Simulation summary

TaAu5 in P-62m / PET-OMAD-S (machine-learned potential) / shear modulus (VRH average) 56.14 GPa / VRH-averaged elastic modulus E 153.2 GPa / C11 280.1 GPa / C12 158.6 GPa / C13 134.6 GPa / C33 282.6 GPa
ZrGeSSe3 in Cmc2_1, No. 36, atomically thin sheet, 1 layer / SG4 / ionisation energy 5.01 eV